HSEsol predicts that GeO3Sn [Pm-3m, cubic] has an onset of the high-absorption region (α ≥ 10/μm) of 3.948 eV, a R at 589 nm of 19.46 %, a refractive index n (λ = 589 nm) of 2.579, a k at 589 nm of 0.000, a refractive index n (λ = 193 nm) of 1.327 and a k at 193 nm of 2.402.
r²SCAN predicts that Ba2MgO6Se [Fm-3m, cubic] (ε_biax = -2.4% in the (001) plane) has an onset of the high-absorption region (α ≥ 10/μm) of 6.424 eV, a R at 589 nm of 13.72 %, a refractive index n (λ = 589 nm) of 2.173, a k at 589 nm of 0.078, a refractive index n (λ = 193 nm) of 2.495 and a k at 193 nm of 0.145.
r²SCAN gives Ag2S4SbSc [P2/m, monoclinic] an onset of the high-absorption region (α ≥ 10/μm) of 1.623 eV, a R at 589 nm of 43.16 %, a refractive index n (λ = 589 nm) of 3.931, a k at 589 nm of 1.830, a refractive index n (λ = 193 nm) of 1.492 and a k at 193 nm of 1.685.
HSE predicts that B5AlN4As2 [R3] has an onset of the high-absorption region (α ≥ 10/μm) of 3.952 eV, a R at 589 nm of 20.72 %, a refractive index n (λ = 589 nm) of 2.671, a k at 589 nm of 0.000, a refractive index n (λ = 193 nm) of 2.663 and a k at 193 nm of 1.264.
r²SCANh predicts that Al2As6GaIn3 [Cm, monoclinic] has an onset of the high-absorption region (α ≥ 10/μm) of 2.508 eV, a R at 589 nm of 31.53 %, a refractive index n (λ = 589 nm) of 3.544, a k at 589 nm of 0.238, a refractive index n (λ = 193 nm) of 1.822 and a k at 193 nm of 2.784.
vdW-DF-cx gives CuInO3SSr2 [P4/nmm, tetragonal] an onset of the high-absorption region (α ≥ 10/μm) of 2.753 eV, a R at 589 nm of 19.47 %, a refractive index n (λ = 589 nm) of 2.569, a k at 589 nm of 0.148, a refractive index n (λ = 193 nm) of 2.367 and a k at 193 nm of 1.747.
GGA-PBEsol gives Bi2ClLaO4 [P4/mmm, tetragonal] ((001) in-plane biaxial strain of +1%, no out-of-plane cell relaxation) an onset of the high-absorption region (α ≥ 10/μm) of 3.377 eV, a R at 589 nm of 21.13 %, a refractive index n (λ = 589 nm) of 2.699, a k at 589 nm of 0.079, a refractive index n (λ = 193 nm) of 1.750 and a k at 193 nm of 1.902.
DD-RSH-CAM predicts that layered hexagonal MgMoN2 (shear strain of +1.5% between the [11-20] and [0001] directions) has an onset of the high-absorption region (α ≥ 10/μm) of 2.899 eV, a R at 589 nm of 31.14 %, a refractive index n (λ = 589 nm) of 3.525, a k at 589 nm of 0.000, a refractive index n (λ = 193 nm) of 3.098 and a k at 193 nm of 1.864.
r²SCAN+D3(BJ) predicts that ordered TiCl1.5Br1.5 [Amm2, orthorhombic] (ε_biax = -1.5% in the (010) plane) has an onset of the high-absorption region (α ≥ 10/μm) of 1.058 eV, a R at 589 nm of 11.98 %, a refractive index n (λ = 589 nm) of 2.034, a k at 589 nm of 0.198, a refractive index n (λ = 193 nm) of 1.633 and a k at 193 nm of 1.114.
HSE predicts that Ag2AsF5O [Imm2, orthorhombic] (ε_biax = +1% in the (001) plane) has an onset of the high-absorption region (α ≥ 10/μm) of 6.946 eV, a R at 589 nm of 3.296 %, a refractive index n (λ = 589 nm) of 1.444, a k at 589 nm of 0.000, a refractive index n (λ = 193 nm) of 1.558 and a k at 193 nm of 0.081.
GGA-PBEsol gives scheelite-type LuVO4 [I41/a] (+2% uniaxial strain along [110]) an onset of the high-absorption region (α ≥ 10/μm) of 3.041 eV, a R at 589 nm of 19.58 %, a refractive index n (λ = 589 nm) of 2.587, a k at 589 nm of 0.000, a refractive index n (λ = 193 nm) of 2.160 and a k at 193 nm of 1.059.
GGA-PBEsol gives O6Sc2SnZn [R3, rhombohedral] (constrained to the ZnIn2SnO6 lattice) an onset of the high-absorption region (α ≥ 10/μm) of 3.809 eV, a R at 589 nm of 15.78 %, a refractive index n (λ = 589 nm) of 2.318, a k at 589 nm of 0.000, a refractive index n (λ = 193 nm) of 2.196 and a k at 193 nm of 1.192.
GGA-PBEsol gives lead metastannate [P4/mbm, tetragonal] an onset of the high-absorption region (α ≥ 10/μm) of 2.796 eV, a R at 589 nm of 22.34 %, a refractive index n (λ = 589 nm) of 2.793, a k at 589 nm of 0.000, a refractive index n (λ = 193 nm) of 2.261 and a k at 193 nm of 1.712.
HSE gives Pb4S3Se2Sn [I4/mmm, tetragonal] an onset of the high-absorption region (α ≥ 10/μm) of 1.665 eV, a R at 589 nm of 45.66 %, a refractive index n (λ = 589 nm) of 4.854, a k at 589 nm of 1.208, a refractive index n (λ = 193 nm) of 0.857 and a k at 193 nm of 1.735.
r²SCAN predicts that BiLi2O6Ta [R3, rhombohedral] (shear strain of +1.5% between the [0001] and [11-20] directions) has an onset of the high-absorption region (α ≥ 10/μm) of 2.678 eV, a R at 589 nm of 20.20 %, a refractive index n (λ = 589 nm) of 2.632, a k at 589 nm of 0.004, a refractive index n (λ = 193 nm) of 1.829 and a k at 193 nm of 1.458.
In the lab, SiC (P63mc) shows a refractive index of 2.6 (6H, visible range). HSE gives 6H-carborundum an onset of the high-absorption region (α ≥ 10/μm) of 5.689 eV, a R at 589 nm of 18.48 %, a refractive index n (λ = 589 nm) of 2.508, a k at 589 nm of 0.000, a refractive index n (λ = 193 nm) of 3.633 and a k at 193 nm of 0.491.